With PBE0-D3(BJ)/SMD//B3LYP-D4, we obtain for the rupture by the aqueous OH⁻ anion of the silicon-silicon bond in the Si(OSiH3)(SiH3)2-SiH3 cluster used to model silicon covered by its native oxide (3 further explicit waters, etchant at 1 mol/L, associative path) (remark: this method missed its lab check; rough, as its top isn't a saddle) a Gibbs energy barrier at 25 °C (largest rise from the reactants or any minimum reached first) of 40.5 kJ/mol and a log10 of the Eyring rate per bond in s⁻¹ (25 °C, 1 mol/L of etchant) of 5.7. Calculations on aqueous-phase B–F bond cleavage in [B(OH)3-F]⁻ by H2O with assistance from HF (3 further explicit waters, etchant at 1 mol/L, dissociative path) with LC-ωPBE-D3(BJ)/SMD//B3LYP-D4 (remark: this method missed its lab check) yield a Gibbs energy barrier at 25 °C (largest rise from the reactants or any minimum reached first) of 41.4 kJ/mol and a log10 of the Eyring rate per bond in s⁻¹ (25 °C, 1 mol/L of etchant) of 5.5. Calculations on the aqueous wet-etch step in which two HF together break the Si-O bond of the SiO2 model Si(OSiH3)F2-OSiH3 (3 further explicit waters, etchant at 1 mol/L, its parts already together, an alternative to the lowest path found, associative path) with r2SCAN-D4/SMD//B3LYP-D4 (remark: this method missed its lab check) yield a Gibbs energy barrier at 25 °C (largest rise from the reactants or any minimum reached first) of 44.8 kJ/mol. Calculations on H3PO4-promoted Si–N hydrolysis of the silicon nitride model cluster Si(NH2)3-NHSiH3 in water (3 further explicit waters, etchant at 1 mol/L, associative path) with ωB97M-V/SMD//B3LYP-D4 (remark: this method missed its lab check; probably overstates the barrier, as another protonated group would leave first; ωB97M-V's Si-N barriers are far below those from measured etch rates) yield a Gibbs energy barrier at 25 °C (largest rise from the reactants or any minimum reached first, even off the path) of 80.0 kJ/mol and a log10 of the Eyring rate per bond in s⁻¹ (25 °C, 1 mol/L of etchant) of -1.2.